First-principles data

wurtzite cadmium(II) selenide by SevenNet-l3i5+D3(BJ) (machine-learned potential) → elastic stiffness c44 10.20 GPa, Poisson's ratio (Voigt–Reuss–Hill average) 0.389, longitudinal acoustic velocity (polycrystalline average) 3.432 km s⁻¹, transverse elastic wave velocity in the polycrystal 1.461 km s⁻¹, θD from elastic constants 160.4 K [measured: C44 = 13.17 GPa (hexagonal), Poisson's ratio = 0.37, longitudinal speed of sound = 3.57 km/s (single crystal, low temperature, resonant Brillouin scattering), transverse speed of sound = 1540 m/s (hexagonal, class 6mm, piezoelectrically stiffened shear mode v4D), Debye temperature = 181 K]
Al2AsP (P3m1) by GFN1-xTB (tight binding) → elastic stiffness c44 27.00 GPa, Poisson's ratio (Voigt–Reuss–Hill average) 0.293, Vickers hardness predicted by an empirical model 4.978 GPa, longitudinal acoustic velocity (polycrystalline average) 6.029 km s⁻¹, transverse elastic wave velocity in the polycrystal 3.264 km s⁻¹, θD from elastic constants 390.3 K
Al6P5As (R3) by SevenNet-0 (machine-learned potential) → elastic stiffness c44 29.88 GPa
In4SSeTe2 (P3m1) by PET-MAD-S 1.6+D3(BJ) (machine-learned potential) → elastic stiffness c44 8.81 GPa
In4P2AsSb (R3m) by MACE-MPA-0 (machine-learned potential) → elastic stiffness c44 17.57 GPa, Poisson's ratio (Voigt–Reuss–Hill average) 0.330, Vickers hardness predicted by an empirical model 3.098 GPa, longitudinal acoustic velocity (polycrystalline average) 4.002 km s⁻¹, transverse elastic wave velocity in the polycrystal 2.018 km s⁻¹, θD from elastic constants 217.8 K
AlIn5N5P (P3m1) by MACE-MPA-0 (machine-learned potential) → elastic stiffness c44 25.21 GPa
Co6MoW (P-6m2) by PET-OMat-S (machine-learned potential) → elastic stiffness c44 115.6 GPa
Nb4Ni3P8 (P-4m2) by SevenNet-l3i5 (machine-learned potential) → elastic stiffness c44 55.66 GPa